Computed values

Formula, Symmetry, Case, Functional, Result, expt.
NbW2Si6, #12, "(110) slab, film 8.6 angstroms in thickness", rSCAN, work function φ 4.8 eV, -
Ti8Si5Ge3, #10, "neutral V_Si defect (site 4 of 4), 32-atom simulation cell", r2SCAN, electronic density of states near the Fermi level (within about 0.4 eV) 0.597 states/eV per atom, -
Sn2Si3Ge5, #44, -, r2SCAN, E_f 0.1 eV/atom, -
fcc Ca, -, "(110) slab, film 13.5 angstroms in thickness", PET-OMat-S (machine-learned potential), γ_surf 0.5 J m⁻², -
Ga7As3Sb4, #1, "neutral As_Ga defect (site 1 of 7), 28-site supercell, all Δμ = 0 relative to the elemental phases", PBEsol, E_f 1.5 eV, -
fcc Au, -, "(311) slab, film 11.1 angstroms in thickness", PET-OMat-S (machine-learned potential), γ_surf 0.8 J m⁻², "Au (fcc, Fm-3m): mean surface energy = 1.4 J/m²"
HfNb2VC4, #160, -, r2SCAN, electronic density of states near the Fermi level (within about 0.2 eV) 0.398 states/eV per atom, -
TiSn2Se6, #12, -, PBE+D3(BJ), mean interlayer distance 5.789 Å, -
Na3AsS4, P-421c, "(001) surface, 18.0 Å film", HSE06@PBE, theoretical Eg 2.7 eV, -
ZrTi2PtSi4, #6, -, revTPSS, electronic density of states near the Fermi level (within about 0.4 eV) 0.569 states/eV per atom, -
rock salt KH, -, "(110) slab, film 15.9 angstroms in thickness", PBEsol, valence band maximum below the vacuum level 3.4 eV, -
ZrOSe, #198, "(001) slab, film 11.6 angstroms in thickness", HSE03, electron affinity χ 2.7 eV, -